r²SCAN+rVV10 gives C16H11N5S2 in P-1 a mean Bader charge (C) of 0.17 e, a mean Bader charge (H) of 0.12 e, a mean Bader charge (N) of -1.00 e and a mean Bader charge (S) of 0.45 e. DFT (r2SCAN) gives GaZnLa in P63mc (remark: metallic, and in good metals electrons carry most of the heat) a bulk over shear modulus of 1.51, a longitudinal sound speed of 4.35 km/s, a transverse sound speed of 2.58 km/s, a mean sound speed of 2.85 km/s, a Debye temperature of 298 K and a minimum lattice thermal conductivity of 0.65 W/(m K). r²SCAN+rVV10 predicts that TaNb2Te6 in C2/m has a mean Bader basin volume (Ta) of 15.6 Å³, a mean Bader basin volume (Nb) of 15.7 Å³ and a mean Bader basin volume (Te) of 33.0 Å³. hybrid DFT (HSE06) predicts that VTiO4 in Cm has a sizes of the largest moments within atomic spheres (V) of 0.75 μB.